Simulation summary

Calculations on C12H10AgN3O5 [C2] with r2SCAN + SOC yield a valence-band spin-splitting energy of 0.00 meV, a k-linear spin-splitting coefficient of the valence band of 0.06 eV Å and a spin-splitting energy ΔE (CB) of 0.00 meV.

Calculations on ZnAgCl3 [C2/c] with r2SCAN + SOC yield a valence-band spin-splitting energy of 0.00 meV, a k-linear spin-splitting coefficient of the valence band of 0.00 eV Å, a spin-splitting energy ΔE (CB) of 0.00 meV and a spin-splitting parameter α of the conduction band of 0.00 eV Å.